DFT results

crystal  space group  case  theory  remark  result
Y + Au system (two neutral atoms in free space)  -  lowest state found, E_int/Vnn, with Vnn the nuclear repulsion energy  scalar-relativistic r2SCAN  not checked against measurements  ratio of the interatomic potential to the unscreened nuclear Coulomb repulsion at 0.35 Å 0.0821; ratio of the interatomic potential to the unscreened nuclear Coulomb repulsion at 0.4 Å 0.0646; ratio of the interatomic potential to the unscreened nuclear Coulomb repulsion at 0.45 Å 0.0510; ratio of the interatomic potential to the unscreened nuclear Coulomb repulsion at 0.5 Å 0.0402; ratio of the interatomic potential to the unscreened nuclear Coulomb repulsion at 0.6 Å 0.0261; ratio of the interatomic potential to the unscreened nuclear Coulomb repulsion at 0.7 Å 0.0177
hydroxylated (101) surface of α-cristobalite SiO₂ with 4.9 single silanol groups nm⁻²  -  etch step (*O)3SiF + HF(g) → (*O)2SiF2 + *OH (HF breaking the Si-O back bond, with a neighbouring group of the surface as the proton's relay), cell area 1.63 nm²  r2SCAN+rVV10  -  Si-F separation at the saddle point (bond formed in the reaction) 1.73 Å; O-H distance at the transition state (a bond that the reaction forms, shorter of two) 0.98 Å; O-H distance at the transition state (a bond that the reaction forms, longer of two) 1.55 Å; fluorine-hydrogen distance in the transition-state geometry, for the bond that breaks 2.01 Å; oxygen-hydrogen distance in the transition-state geometry, for the bond that breaks 1.04 Å; silicon-oxygen distance in the transition-state geometry, for the bond that breaks 1.71 Å
Al₃Sc  No. 221  random substitution of aluminum by scandium, 16% of Al sites, equivalent to 12.0 per 100 total lattice sites, no thermal vibrations, isotropic average  LDA + Kubo-Greenwood on PBEsol geometries  not checked against measurements  residual resistivity ρ0 121 micro-ohm cm; specific residual resistivity of the defects ρ0/c 10 μΩ cm per % of sites
polar Pca2_1 Hf₀.₅Zr₀.₅O₂(001) slab between the (110) faces of two tungsten electrodes shorted together  -  thickness: 8 cation planes, alloy: ordered, electrodes: bcc W strained to the film, model: abrupt, single-domain, P reference: cubic fluorite, top interface: 100% La on the outermost cation sites and 1/2 O removed per site, P direction: bottom to top  r2SCAN+rVV10  not checked against measurements  Pz(mid-film structure) − Pz(cubic fluorite) at zero field 54.2 μC/cm2; electric displacement field at the center of the film 54.3 μC/cm2; εzz at the film center (relative to bulk at the same in-plane lattice) 0.1 %; average out-of-plane polar displacement of cations relative to anions in the bulk 0.29 Å